Calculated properties

Compound; Functional; Most stable charge with Fermi level in mid gap [e]
Si substitutional at the In site of freestanding single-layer InSe; r²SCAN+rVV10; 1